C on O's site next to a vacancy of O in HfZrO4 [Pc] (polar orthorhombic phase, Hf and Zr in alternate (001) planes, charge +2, on the O site with 2 Hf at 2.04 to 2.14 Å and 1 Zr at 2.17 Å and the O site with 2 Zr at 2.03 to 2.16 Å and 1 Hf at 2.13 Å, atom: Hf with 5 O at 2.07 to 2.14 Å and 1 C at 2.17 Å, 2.2 Å from the defect) was studied in r2SCAN meta-GGA, where its QTAIM atomic charge of Hf in the ground state equals 2.49 e and its Bader charge difference Δq of Hf (defective minus pristine crystal) equals -0.17 e.